- CdIn4As4Se [No. 160]: r²SCAN shear modulus 26 GPa, elastic modulus (E) 67 GPa
- Eu7Er8TiTe16 [R-3m]: r2SCAN+rVV10 shear modulus 32 GPa, elastic modulus (E) 80 GPa
- Mg3Nb2O8 [R-3m]: r²SCAN shear modulus 60 GPa, elastic modulus (E) 155 GPa
- Li4TiS4 [No. 121]: r2SCAN+rVV10 shear modulus 15 GPa, elastic modulus (E) 39 GPa